Computed values

An O atom (bonded to 1 In and 2 Ga; 2.37 Å from the defect) at an O vacancy (charge 0; the missing O was bonded to 3 In and 1 Ga; nearest metals Ga at 1.4 Å, In at 1.9 Å, In at 2.2 Å, In at 2.6 Å and Ga at 3.4 Å) in amorphous InGaZnO4 was studied in HSE06 on r2SCAN geometries (remark: such values missed their lab check; a learned potential made the glass), where its ¹⁷O C_Q equals 6.43 MHz.